Simulation summary

With r²SCAN, we obtain for orthorhombic Ga2InSb2P (space group Cmc21, orthorhombic) an average nearest-neighbor distance around Sb (CN = 4) of 2.702 Å.
With r²SCAN, we obtain for monoclinic Be2Si2Bi3Sb (space group C2, monoclinic) an average nearest-neighbor distance around Sb (CN = 4) of 2.526 Å and an average nearest-neighbor distance around Bi (CN = 4) of 2.607 Å.
Calculations on Ga2PSb (space group Cm) with HSE yield an average nearest-neighbor distance around Sb (CN = 4) of 2.615 Å.
Calculations on Zn2SnSiSb2P2 (space group P1) with HSE yield an average nearest-neighbor distance around Sb (CN = 4) of 2.668 Å.
With r²SCAN, we obtain for triclinic Pb2ZnBeSbPAs2 (space group P1, triclinic) an average nearest-neighbor distance around Sb (CN = 4) of 2.709 Å.
Calculations on monoclinic MgGeSbAsO8 (space group Cm, monoclinic) with HSE yield an average nearest-neighbor distance around Sb (CN = 4) of 1.865 Å and an average nearest-neighbor distance around As (CN = 4) of 1.699 Å.
With r²SCAN, we obtain for In3P2Sb (space group Cm) an average nearest-neighbor distance around Sb (CN = 4) of 2.764 Å.
With r²SCAN, we obtain for Zn2Sn2AsSb3 (space group C2) an average nearest-neighbor distance around Sb (CN = 4) of 2.735 Å.
Calculations on triclinic ordered In0.5Ga0.25Al0.25Sb0.75As0.25 (space group P1, triclinic) with HSE yield an average nearest-neighbor distance around Sb (CN = 4) of 2.741 Å.
Calculations on monoclinic BiMg4SbN6 (space group Cm, monoclinic) with r²SCAN yield an average nearest-neighbor distance around Sb (CN = 4) of 2.003 Å and an average nearest-neighbor distance around Bi (CN = 4) of 2.122 Å.
Calculations on Ga3AlAsSb2P (space group Pm) with HSE yield an average nearest-neighbor distance around Sb (CN = 4) of 2.631 Å and an average nearest-neighbor distance around P (CN = 4) of 2.415 Å.
Calculations on MgZnSi2SbP3 (space group P1) with HSE yield an average nearest-neighbor distance around Sb (CN = 4) of 2.607 Å.
Calculations on In2Ga2AsSb3 (space group Pm) with r²SCAN yield an average nearest-neighbor distance around Sb (CN = 4) of 2.732 Å.
Calculations on monoclinic InGa2Al3As4BiSb (space group Cm, monoclinic) with r²SCAN yield an average nearest-neighbor distance around Sb (CN = 4) of 2.651 Å and an average nearest-neighbor distance around Bi (CN = 4) of 2.689 Å.
Calculations on In4AlSb2P3 (space group Cm) with r²SCAN yield an average nearest-neighbor distance around Sb (CN = 4) of 2.760 Å and an average nearest-neighbor distance around P (CN = 4) of 2.553 Å.
With r²SCAN, we obtain for monoclinic ordered In0.5Ga0.25Al0.25Sb0.75P0.25 (space group Cm, monoclinic) an average nearest-neighbor distance around Sb (CN = 4) of 2.726 Å.